Simulation summary

ordered Hg0.25Zn0.75Te0.5S0.5 (space group Cm) / rMS-RPBEl / average electron effective mass: 0.09 m0
Ga1 In1 Y1 Zr1 (space group F-43m) / SOGGA (remark: without LO-TO splitting) / maximum zone-center phonon frequency (no LO-TO splitting): 176 1/cm
Ag1 Rb1 Te1 (space group P-6m2) / PBEsol / average electron effective mass: 0.06 m0
thortveitite (Sc2Si2O7), biaxially strained by -1.5% in the (100) plane / PBEsol / energy relative to the unstrained structure: 3.903 meV atom⁻¹ / half-trace of the in-plane stress tensor (compression negative): -3.647 GPa